Calculated properties

When the etch step (*CH2)SiF3 + H2O(g) → *CH3 + SiF3(OH)(g) (H2O breaking the last Si-C back bond) on hydroxylated (101) face of α-cristobalite (SiO2) bearing 4.9 Q³ silanols per nm² (1.63 nm² supercell) is calculated with r2SCAN+rVV10, the highest occupied level of the slab (before the step, relative to vacuum) is -8.29 eV, the lowest unoccupied level of the slab (before the step, relative to vacuum) is -1.57 eV and the change in the cell's outward dipole (at the transition state, from the surface before the step) is -0.28 e Å.